When Tl3Ac2PuS6 (space group C2/m) is calculated with r2SCAN+rVV10, the electrons per atom (filled shells, Pu 6d) is 2.0, the electrons per atom (filled shells, Pu 5f) is 5.3, the band centre from the valence band top (filled shells, Pu 5f) is -0.58 eV, the electrons per atom (filled shells, S 3p) is 4.6 and the band centre from the valence band top (filled shells, S 3p) is -2.60 eV.
We ran r2SCAN+SOC on monoclinic BF3 (space group P21/c, No. 14) and found that its valence spin splitting is 0.00 meV, its valence spin splitting coefficient α is 0.00 eV Å, its conduction spin splitting is 0.00 meV and its conduction spin splitting coefficient α is 0.00 eV Å.
When K5NpO4(O2)2 (space group I-4) is calculated with r2SCAN, the hole mass (in the ab plane) is 25 m_e and the hole mass (along c) is 18 m_e.
When monoclinic Sr2Co2P2N (space group C2/m, No. 12) is calculated with r2SCAN, the formation energy is -0.82 eV/atom.